## Cs2PbSbH (P21/m), (010) surface, 7.0 Å film
r²SCAN results
conduction band minimum below the vacuum level: 2.1 eV

## In2GaP2Sb(0 1 0) surface (Cm), 6.3 Å film
HSE12s results
conduction band minimum below the vacuum level: 4.5 eV

## scandium vanadate(0 1 0) surface (P2/c), 5.2 Å film
MS1 results
conduction band minimum below the vacuum level: 4.7 eV

## InAlSe2(1 0 0) surface (P-1), 14.8 Å film
r²SCAN results
conduction band minimum below the vacuum level: 3.8 eV

## NaBeP (P4/nmm), (100) surface, 7.5 Å film
HSE06 results
conduction band minimum below the vacuum level: 2.2 eV

## Au2BrI, 2D sheet
r²SCAN results
remark: doubtful
conduction band minimum below the vacuum level: 2.8 eV

## SrCa2Te3(0 1 0) surface (Immm), 9.6 Å film
SCAN+rVV10 results
conduction band minimum below the vacuum level: 2.6 eV

## Bi3AsS3(0 1 0) surface (P2_1/m), 8.2 Å film
r²SCAN results
conduction band minimum below the vacuum level: 4.3 eV

## Pb3Se2Te(11-20) surface (P-3m1), 8.8 Å film
r²SCAN results
conduction band minimum below the vacuum level: 3.5 eV

## Li2O (Pnma), (001) surface, 5.8 Å film
HSE12s results
conduction band minimum below the vacuum level: 0.9 eV

## BaSn2Te3(10-10) surface (P-3m1), 15.9 Å film
optB88-vdW results
conduction band minimum below the vacuum level: 3.9 eV

## alumina(0 0 1) surface (P2_1/c), 5.0 Å film
r²SCAN results
conduction band minimum below the vacuum level: 2.7 eV
lab value: Al2O3 (phase not stated): electron affinity = 1.92 eV

## SrPdTe(1 1 0) surface (I4_1md), 18.8 Å film
r²SCAN results
conduction band minimum below the vacuum level: 3.1 eV

## InGaS2Se(0 1 0) surface (Cm), 7.6 Å film
LDA results
conduction band minimum below the vacuum level: 4.4 eV

## SnHg3Se4(1 0 0) surface (I-42m), 6.3 Å film
r²SCAN results
conduction band minimum below the vacuum level: 4.1 eV

## BaTiO3 (C2/c), (001) surface, 11.9 Å film
HSE06 results
conduction band minimum below the vacuum level: 1.1 eV
lab value: BaTiO3 (phase not stated): electron affinity = 3.82 eV (conduction band minimum relative to vacuum)